Computed values

According to TASK, interstitial hydrogen near the interface between HfO<sub>2</sub> and Ge(001) (1.2 Å into the Ge from interface 2, the lower (001) face of Ge against HfO2, bonded to 1 O at charge +1, bonded to 1 O at charge -1) (remark: one site in one model; a metastable level in HSE06; includes a wider rearrangement of the stack; its depth differs with its charge; the same calculation in HSE06 missed its lab check) has a +1/0 trap level above the germanium valence band edge of 0.56 eV.